When InSb5Zn2 [Cm] is calculated with r2SCAN+rVV10, the ρ is 6.69 g/cc, the formation energy with respect to competing phases is 178 meV per atom, the cohesive energy Ec is 2.41 eV atom⁻¹ and the total density of states (TDOS) at EF is 0.27 per eV per atom.
When ScAl2Ge2 [P-3m1] is calculated with GGA-PBEsol, the ρ is 4.29 g/cc, the formation energy with respect to competing phases is 36 meV per atom and the total density of states (TDOS) at EF is 0.35 per eV per atom.
We ran r2SCAN+rVV10 on CsSc2Br6 [C2/m] and found that its ρ is 3.52 g/cc, its formation energy with respect to competing phases is 41 meV per atom and its cohesive energy Ec is 3.93 eV atom⁻¹.
When Li4Ba3Bi4 [Immm] is calculated with r²SCAN, the ρ is 6.27 g/cc, the formation energy with respect to competing phases is -5 meV per atom, the cohesive energy Ec is 2.91 eV atom⁻¹ and the total density of states (TDOS) at EF is 0.13 per eV per atom.
We ran r²SCAN on AsBi3Se3 [P21/m] and found that its ρ is 7.20 g/cc, its formation energy with respect to competing phases is 50 meV per atom and its cohesive energy Ec is 2.74 eV atom⁻¹.
When O13Sc2Te5 [P-1] is calculated with r2SCAN+rVV10, the ρ is 5.56 g/cc, the formation energy with respect to competing phases is -11 meV per atom and the cohesive energy Ec is 4.75 eV atom⁻¹.
When Ga15NiSi8Te8 [C2] is calculated with r2SCANh, the ρ is 4.86 g/cc and the formation energy with respect to competing phases is 101 meV per atom.
When NbTa24W7 [Fm-3m] is calculated with r²SCAN, the ρ is 17.01 g/cc, the formation energy with respect to competing phases is 24 meV per atom, the cohesive energy Ec is 7.94 eV atom⁻¹ and the total density of states (TDOS) at EF is 1.06 per eV per atom.
We ran r2SCANh on Al7BiGa24N32 [P1] (ISPIN = 1) and found that its ρ is 5.78 g/cc.
When Mo4W5 [I4/mmm] is calculated with r²SCAN, the ρ is 15.22 g/cc, the formation energy with respect to competing phases is 12 meV per atom, the cohesive energy Ec is 6.92 eV atom⁻¹ and the total density of states (TDOS) at EF is 0.42 per eV per atom.
When MoO16Sn7 [P-1] is calculated with r2SCANh, the ρ is 7.52 g/cc and the formation energy with respect to competing phases is 124 meV per atom.
When GaV3O8 [Cm] is calculated with r2SCAN+U, the ρ is 4.26 g/cc and the formation energy with respect to competing phases is 32 meV per atom.
When Ga4HgSb4Te [R3m] is calculated with r2SCAN+rVV10, the ρ is 6.15 g/cc, the formation energy with respect to competing phases is 15 meV per atom and the cohesive energy Ec is 2.85 eV atom⁻¹.
When Ga2SbTe3 [Immm] is calculated with r2SCAN+rVV10, the ρ is 6.52 g/cc, the formation energy with respect to competing phases is 168 meV per atom, the cohesive energy Ec is 2.88 eV atom⁻¹ and the total density of states (TDOS) at EF is 0.45 per eV per atom.
We ran r²SCAN on DyNiSi2 [Cmcm] and found that its ρ is 7.18 g/cc, its formation energy with respect to competing phases is -29 meV per atom and its total density of states (TDOS) at EF is 0.34 per eV per atom.
When Y2Cu2Pb [P4/mbm] is calculated with r²SCAN, the ρ is 7.88 g/cc, the formation energy with respect to competing phases is 65 meV per atom, the cohesive energy Ec is 4.19 eV atom⁻¹ and the total density of states (TDOS) at EF is 0.51 per eV per atom.
When Al7BiO48Si16 [P1] is calculated with r2SCAN+rVV10, the ρ is 3.09 g/cc, the formation energy with respect to competing phases is 95 meV per atom and the cohesive energy Ec is 6.19 eV atom⁻¹.
In the lab, BaSe4Sm2 (Pnma) shows a density of 6 g/cm³ (CaFe2O4 type, pycnometry). When BaSe4Sm2 [Pnma] is calculated with r2SCAN+rVV10, the ρ is 6.01 g/cc and the formation energy with respect to competing phases is -34 meV per atom.
When Ba5Pd3 [C2/m] is calculated with r²SCAN, the ρ is 5.67 g/cc, the formation energy with respect to competing phases is 48 meV per atom, the cohesive energy Ec is 3.25 eV atom⁻¹ and the total density of states (TDOS) at EF is 0.62 per eV per atom.
We ran r2SCAN+U on O7Sc2V2 [Fd-3m] and found that its ρ is 4.43 g/cc.
We ran r2SCAN+rVV10 on Cd4TeS3 [I-42m] and found that its ρ is 5.15 g/cc, its formation energy with respect to competing phases is 23 meV per atom and its cohesive energy Ec is 2.83 eV atom⁻¹.
When Sc8Se3S4 [C2/m] is calculated with r2SCAN+rVV10, the ρ is 4.12 g/cc, the formation energy with respect to competing phases is 74 meV per atom, the cohesive energy Ec is 5.47 eV atom⁻¹ and the total density of states (TDOS) at EF is 0.46 per eV per atom.
We ran GGA-PBEsol on AsCu32Ga15Sc16 [Im-3m] and found that its ρ is 7.09 g/cc, its formation energy with respect to competing phases is 30 meV per atom and its total density of states (TDOS) at EF is 0.34 per eV per atom.
When Cd7Sb16Zr [C2] is calculated with r2SCANh, the ρ is 6.20 g/cc and the formation energy with respect to competing phases is 120 meV per atom.